First-principles data

Q: What does DFT (PBEsol) give for HfZrO4 (P21) (+2.4% biaxial strain in the (001) plane) (remark: doubtful)?
A: The strain energy is 16.68 meV per atom.

Q: What does PBE+D3(BJ) give for WMoS2Se2 (P3m1) (+1.5% biaxial strain in the (0001) plane)?
A: The lowest q = 0 optical phonon frequency ν_opt (minus sign if imaginary) is 29.24 cm-1.

Q: What does PET-OMAD-S (machine-learned potential) give for Pb3Ag3AsP2 (P-6) (remark: without LO-TO splitting)?
A: The highest optical phonon frequency at Γ is 202 cm-1.

Task: estimate the r2SCAN meta-GGA result for strontium magnesium tungstate (I4/m) (-1% biaxial strain in the (001) plane).
Answer: lowest q = 0 optical phonon frequency ν_opt (minus sign if imaginary) 65.48 cm-1

Q: What does RPBE give for La2Rh2In (P4/mbm)?
A: The E_f is -0.69 eV/atom.

Q: What does r2SCAN meta-GGA give for calcite (calcium carbonate) (+2.25% shear strain between [1-100] and [0001])?
A: The strain energy is 0.708 meV per atom and the shearing stress is 0.805 GPa.

Q: What does mBJ give for Mg2CdHgTe4 (Cm)?
A: The computed Eg is 1.78 eV.

Task: estimate the r2SCAN meta-GGA result for MoNBr (Cmmm) (at 6 GPa).
Answer: cell volume per atom 15.6 A^3/atom

Q: What does DFT-LDA give for MoWS4 (P-6m2) (remark: without LO-TO splitting)?
A: The highest optical phonon frequency at Γ is 473 cm-1.

Task: estimate the DFT (PBE) result for ZnZr2NiIn (Cmmm) (at 2.5 GPa).
Answer: N(E) within ~0.2 eV of EF 0.587 states/eV per atom

Task: estimate the DFT (PBE) result for Cs2Ga2SO3 (R-3m).
Answer: theoretical density 4.393 g/cm3, mean nearest-neighbour distance 2.326 Å, cell parameter a 6.041 Å, c-axis lattice parameter 17.41 Å and ⟨dNN⟩ (Ga site, 3-fold coordination) 1.823 Å

Q: What does EAM (force field) give for Fe2Co2PdNi3 (Pmm2)?
A: The cell volume per atom is 11.7 A^3/atom.

Task: estimate the PBE+D3(BJ) result for AlBN2 (Amm2).
Answer: computed Eg 2.66 eV

Q: What does WC give for RuCoPtIr (P4mm) (on the lattice of RuCoPtNi)?
A: The computed Eg is 0.00 eV.

Q: What does WC give for SrCoNO2 (P4/mmm) (+2.4% uniaxial strain along [110])?
A: The total magnetic moment per atom is 0.10 Bohr magnetons per atom.

Task: estimate the PBE0@PBE result for a freestanding sheet of GeBi2Se2Te2 (remark: doubtful).
Answer: electron affinity 4.69 eV